Calculated properties

boron at the Σ11 [1-10](113) symmetrical tilt grain boundary in body-centered cubic molybdenum, interstitial, 3.04 solute atoms/nm² / PBEsol + Landauer transport (remark: the same calculation in r2SCAN missed its lab check on pure metals' clean boundaries; may not be converged) / excess specific resistance relative to the clean boundary 0.062 fΩ m² / specific resistance 0.879 fΩ m² / ⟨R⟩, average electron reflection probability 52.5 % / area-normalized Landauer conductance 0.5975 ×10¹⁵ S/m²
EtCp adsorbed on Ni/Si-terminated NiSi(010) (axes b < a < c) / rev-vdW-DF2 (remark: this method missed its lab check) / E_form using CH4 gas and H2 gas as references 5.18 eV
isolated Re atom on unsupported graphene with a divacancy whose rim has 4 C sites occupied by N / HSE06+rVV10 on r2SCAN+rVV10 geometries (remark: the same calculation in r2SCAN+rVV10 missed its lab check; a second code binds it more weakly) / binding energy at the most stable site, relative to the free atom (positive = bound) 6.98 eV / energy of the transition state for crossing the sheet, with the free atom as zero -6.99 eV
nitrided SiO2 on 4H-SiC(11-20), Si atom (bonded to 1 N at 1.88 Å and 2 C at 2.03 to 2.05 Å; 0.0 Å from the defect's centre; 0.4 Å into the 4H-SiC from the interface) at a Si dangling bond (backed by two C and one N) (charge -1; 0.4 Å into the 4H-SiC from the interface) in a stack / HSE06 ΔSCF (remark: atoms' shifts narrowly missed their lab check; one small model of the interface; the frozen core made Si's shifts 12% too large in test molecules) / Si 2p BE shift (reference: mean peak position inside defect-free 4H-SiC) -1.68 eV
Cl on O's site in amorphous InGaZnO4, at an O site originally bonded to Zn at 1.96 Å, In at 2.03 Å, In at 2.08 Å / HSE06 hybrid DFT (remark: a learned potential made the glass; not checked against measurements; one site in one model; the ion has left its site, so it's more like an interstitial near a neutral vacancy) / charge-state transition level (−1/+1) under the CBM -0.05 eV
4H-SiC(0001), with one H on each top Si atom, reaction Si-H* + SiMe3(NMe2) → Si-SiMe3* + HNMe2 (SiMe3(NMe2) = (dimethylamino)trimethylsilane), 0.98 nm² cell / rev-vdW-DF2//r2SCAN+rVV10 (remark: not checked against measurements; on the hexagonally stacked one of this polytype's two terraces) / adsorbed-product state energy with respect to the isolated reactants 0.47 eV / reaction energy to the fully separated products, referenced to the separated reactants 0.76 eV / energy cost of desorbing the volatile by-product 0.29 eV
β-Si3N4(0001) surface with OH and NH densities of 6.0 and 6.0 nm⁻², respectively, tricarbonyl(cycloheptatriene)molybdenum adsorbed, 1.50 nm² supercell / transition-state theory on rev-vdW-DF2//r2SCAN+rVV10 (remark: not checked against measurements; the slab has a lower form) / activation energy for molecular desorption from the Arrhenius equation at 250 °C 0.54 eV / lg(k_des/s⁻¹), molecular desorption, T = 150 °C 11.7 / lg(k_des/s⁻¹), molecular desorption, T = 250 °C 12.9
monoclinic hafnium(IV) oxide (P21/c), Au in an interstitial position, charge +2, spin 1/2, about Ci symmetry, nucleus: O with 1 Au at 2.10 Å and 3 Hf at 2.18 to 2.21 Å, 2.1 Å from the atom with the most spin, mean of 2 alike / HSE06 hybrid DFT (remark: this charge is never the stable one) / p-orbital spin population in the atom's PAW sphere 0.121 electrons